Calculated properties

Q: What does r2SCAN meta-GGA give for the 13 O atoms (those within 4 Å of the defect) at an O vacancy holding one H (charge +1; as H on metal; the missing O was bonded to 2 In and 1 Ga; nearest metals Ga at 2.0 Å, In at 2.1 Å, In at 2.7 Å, Ga at 3.0 Å and Zn at 3.3 Å) in a-InGaZnO₄ (low density, 5.53 g/cc) (remark: not checked against measurements; a learned potential made the glass; without the cell's charged background, about 0.2 eV higher per unit of positive charge)?
A: The mean initial-state O 1s binding-energy shift (relative to the same atoms without the defect) is 0.19 eV.

Task: estimate the r2SCAN meta-GGA result for the 99 O atoms in amorphous In-Ga-Zn oxide (In:Ga:Zn = 2:1:1) (defect-free, quenched sample 3) (remark: not checked against measurements; a learned potential made the glass).
Answer: mean initial-state O 1s binding-energy shift (of the 5 bonded to 1 In, 1 Ga and 2 Zn, relative to the mean of all) 0.13 eV

Task: estimate the r2SCAN meta-GGA result for the 11 O atoms (those within 4 Å of the defect) at interstitial H (charge -1; as H on metal; nearest metals In at 1.8 Å, In at 2.2 Å, Ga at 2.6 Å, In at 2.8 Å and In at 3.4 Å) in a-InGaZnO (In:Ga:Zn = 3:1:1) (remark: not checked against measurements; a learned potential made the glass; usually not the lowest form at this charge; includes a lasting rearrangement of the glass; without the cell's charged background, about 0.2 eV higher per unit of positive charge).
Answer: mean initial-state O 1s binding-energy shift (relative to the same atoms without the defect) -0.04 eV

Task: estimate the r2SCAN meta-GGA result for the 12 O atoms (those within 4 Å of the defect) at an O vacancy (charge 0; the missing O was bonded to 2 In and 1 Ga; nearest metals Ga at 1.6 Å, In at 1.7 Å, In at 2.2 Å, Zn at 2.7 Å and Ga at 2.7 Å) in a-InGaZnO (In:Ga:Zn = 1:3:2) (remark: not checked against measurements; a learned potential made the glass).
Answer: mean initial-state O 1s binding-energy shift (relative to the same atoms without the defect) -0.12 eV

Q: What does PBEsol on HSE06 geometries give for the model's 22 O atoms bonded to two Si in the amorphous SiO2 on the channel's lower face in a stack of (001) silicon with ZrO₂ over an interlayer of SiO₂ (remark: atoms' shifts narrowly missed their lab check; one small model of the interface; includes this model's interface dipole)?
A: The mean initial-state O 1s binding-energy shift (relative to the mean line inside the amorphous SiO2 on the channel's upper face) is 0.06 eV, the lowest initial-state O 1s binding-energy shift (relative to the mean line inside the amorphous SiO2 on the channel's upper face) is -0.54 eV and the highest initial-state O 1s binding-energy shift (relative to the mean line inside the amorphous SiO2 on the channel's upper face) is 0.68 eV.

Task: estimate the r2SCAN meta-GGA result for the 10 non-hydroxyl O atoms (those within 4 Å of the defect) at interstitial H (charge -1; as a hydroxyl; nearest metals In at 2.4 Å, In at 2.6 Å, In at 2.6 Å, In at 2.9 Å and In at 3.0 Å) in amorphous In-Zn-O with In:Zn = 5:1 (remark: not checked against measurements; a learned potential made the glass; it may ionize in a larger cell; metals trap two of the electrons, and in HSE06 such forms are almost never as stable as charge +1; includes a lasting rearrangement of the glass; without the cell's charged background, about 0.2 eV higher per unit of positive charge).
Answer: mean initial-state O 1s binding-energy shift (relative to the same atoms without the defect) -0.06 eV

Q: What does r2SCAN meta-GGA give for the 16 O atoms (those within 4 Å of the defect) at an O vacancy holding two H (charge 0; as two H on metals; the missing O was bonded to 1 In, 1 Ga and 2 Zn; nearest metals Zn at 2.0 Å, Zn at 2.0 Å, Ga at 2.5 Å, In at 2.8 Å and Zn at 3.1 Å) in a-InGaZnO (In:Ga:Zn = 2:1:2) (remark: not checked against measurements; a learned potential made the glass; includes a lasting rearrangement of the glass)?
A: The mean initial-state O 1s binding-energy shift (relative to the same atoms without the defect) is 0.03 eV.